Calculated properties

According to GGA-PBEsol, SrCoO6Cl [P312] (remark: without LO-TO splitting) has a highest optical phonon frequency at Γ of 734 cm-1. At the WC level, SrO3 [Aea2] (remark: without LO-TO splitting) shows a highest optical phonon frequency at Γ of 890 cm-1. At the HSE06 hybrid DFT level, ScGe [Cmcm] (remark: without LO-TO splitting) shows a highest optical phonon frequency at Γ of 271 cm-1. According to HSE06 hybrid DFT, ScCoNiB2 [I-4m2] (remark: without LO-TO splitting) has a highest optical phonon frequency at Γ of 563 cm-1. At the GGA-PBEsol level, SnSi7 [I-42m] (remark: without LO-TO splitting) shows a highest optical phonon frequency at Γ of 499 cm-1. At the vdW-DF-cx level, Nb4Rh [I4/m] (remark: without LO-TO splitting) shows a highest optical phonon frequency at Γ of 255 cm-1. At the PET-OMAD-S+D3(BJ) (machine-learned potential) level, Cl3F [Cmc2_1] (2 GPa) (remark: without LO-TO splitting) shows a highest optical phonon frequency at Γ of 501 cm-1. According to PET-OMAD-S (machine-learned potential), ZrSnS3Se [C2/m] (remark: without LO-TO splitting) has a highest optical phonon frequency at Γ of 316 cm-1. According to r2SCAN meta-GGA, Hg3Zn2Se2Te3 [R3m] (remark: without LO-TO splitting) has a highest optical phonon frequency at Γ of 213 cm-1. According to SevenNet-0 (machine-learned potential), Hf4ZnAlN2 [P-6m2] (remark: without LO-TO splitting) has a highest optical phonon frequency at Γ of 444 cm-1. According to DFT-LDA, SnBr2 [C2/m] (+0.75% [100] uniaxial strain) (remark: without LO-TO splitting) has a highest optical phonon frequency at Γ of 160 cm-1. At the GGA-PBEsol level, Li2HgI4 [P-42m] (remark: without LO-TO splitting) shows a highest optical phonon frequency at Γ of 321 cm-1. At the r2SCAN meta-GGA level, Zn2As2O7 [C2/m] (15 GPa) (remark: without LO-TO splitting) shows a highest optical phonon frequency at Γ of 1073 cm-1. According to PET-OMat-S (machine-learned potential), MgYZn2Al [I-4m2] (on the lattice of MgYZn2In) (remark: without LO-TO splitting) has a highest optical phonon frequency at Γ of 263 cm-1. At the r2SCAN meta-GGA level, L21 MnCo2Ti (remark: doubtful; without LO-TO splitting) shows a highest optical phonon frequency at Γ of 260 cm-1. According to PET-OMat-S (machine-learned potential), ZnHfN2 [R-3m] (remark: without LO-TO splitting) has a highest optical phonon frequency at Γ of 787 cm-1. According to GGA-PBEsol, NiCu2Si [I-4m2] (remark: without LO-TO splitting) has a highest optical phonon frequency at Γ of 294 cm-1. According to r2SCAN meta-GGA, InGa5As3Sb3 [P3m1] (+2.4% biaxial strain parallel to (0001), zero out-of-plane strain) (remark: without LO-TO splitting) has a highest optical phonon frequency at Γ of 243 cm-1. At the GGA-PBEsol level, Sc2InAlN4 [C2/m] (remark: without LO-TO splitting) shows a highest optical phonon frequency at Γ of 649 cm-1. At the GGA-PBEsol level, VRh2Ir [Ama2] (remark: without LO-TO splitting) shows a highest optical phonon frequency at Γ of 262 cm-1. According to GGA-PBEsol, V4AuC2P [P-6m2] (remark: without LO-TO splitting) has a highest optical phonon frequency at Γ of 691 cm-1. According to r2SCAN meta-GGA, Ca2ZrTiN4 [P4mm] (remark: without LO-TO splitting) has a highest optical phonon frequency at Γ of 834 cm-1. According to SG4, MgCd3S2Se2 [R3m] (remark: without LO-TO splitting) has a highest optical phonon frequency at Γ of 312 cm-1. According to PET-MAD-S 1.6 (machine-learned potential), TiZn2Ge [P4/mmm] (remark: without LO-TO splitting) has a highest optical phonon frequency at Γ of 270 cm-1. At the HSE06 hybrid DFT level, Li2PbSSe2 [Cmc2_1] (remark: without LO-TO splitting) shows a highest optical phonon frequency at Γ of 337 cm-1. At the GGA-PBEsol level, In2Ga2PSb3 [P3m1] (remark: without LO-TO splitting) shows a highest optical phonon frequency at Γ of 324 cm-1. According to PET-MAD-S 1.6 (machine-learned potential), MgAuZn2 [I4/mmm] (with the lattice vectors of MgPdZn2) (remark: without LO-TO splitting) has a highest optical phonon frequency at Γ of 293 cm-1. At the GGA-PBEsol level, Al3B2As5 [Imm2] (remark: without LO-TO splitting) shows a highest optical phonon frequency at Γ of 602 cm-1. According to PET-OMAD-S (machine-learned potential), MgTiRhAl [F-43m] (remark: without LO-TO splitting) has a highest optical phonon frequency at Γ of 357 cm-1. At the PET-OMAD-S (machine-learned potential) level, W5Mo4 [I4/mmm] (-3% biaxial strain parallel to (100), zero out-of-plane strain) (remark: without LO-TO splitting) shows a highest optical phonon frequency at Γ of 279 cm-1. According to GGA-PBEsol, K3Cd2Cl7 [I4/mmm] (remark: without LO-TO splitting) has a highest optical phonon frequency at Γ of 252 cm-1. According to PET-OMat-S (machine-learned potential), TiPtIn [P6_3/mmc] (remark: without LO-TO splitting) has a highest optical phonon frequency at Γ of 228 cm-1.